Calculated properties

* tetragonal AuLaO in P4/nmm, tetragonal, Zn-on-Au substitution (ZnAu), substitution level 1/16: DFT-r2SCAN substitution energy 0.68 eV
* Hf2As in P31m, Sb substituting for As (site 1 of 2), 1 in 9: DFT-HSE06 substitution energy 1.70 eV
* cubic SnF3 in Fm-3m, cubic, Si-on-Sn substitution (SiSn) (site 2 of 2), substitution level 1/8: PET-OMat-S (machine-learned potential) (remark: doubtful: the cell's symmetry or starting geometry may have kept it from a lower structure) substitution energy 1.28 eV
* TiAl3-type InPd3, Cu-on-Pd substitution (CuPd) (site 1 of 2), substitution level 1/24: r2SCAN+rVV10 substitution energy 0.14 eV